First-principles data

Task: estimate the r2SCAN+rVV10 result for RbCeMnSe3 [Cmcm].
Answer: largest spin magnetic moment in an atom-centered sphere 4.15 μ_B and energy of the most stable non-altermagnetic spin configuration with respect to the most stable altermagnetic one -55 meV per magnetic atom

Q: What does r2SCAN+U give for monoclinic CaF6V [C2/m]?
A: The magnetic moment is 0.12 μ_B/atom.

Task: estimate the r2SCAN+rVV10 result for monoclinic Cl11FeLa6 [C2/m].
Answer: first-neighbor distance r(La–Fe) 2.40 Å and first-neighbor distance r(La–Cl) 2.90 Å

Task: estimate the r²SCAN result for La2OS2 [Cmc21].
Answer: calculated direct band gap 2.61 eV

Q: What does HSE give for monoclinic F3OV [Pc]?
A: The calculated band gap Eg is 4.80 eV.

Q: What does r²SCAN give for orthorhombic BCuSe2 [Pna21]?
A: The electron mass parallel to the c-axis is 0.33 mₑ, the electron effective mass along [010] is 0.68 mₑ and the effective mass of electrons along the crystallographic a axis is 1.8 mₑ.

Q: What does r²SCAN give for orthorhombic B6RuTb2 [Pbam]?
A: The elastic modulus c44 is 188 GPa, the elastic modulus c55 is 193 GPa and the elastic modulus c66 is 207 GPa.

Task: estimate the r2SCAN+rVV10 result for triclinic C14H15Cl2NS [P-1].
Answer: enthalpy of formation -0.10 eV/atom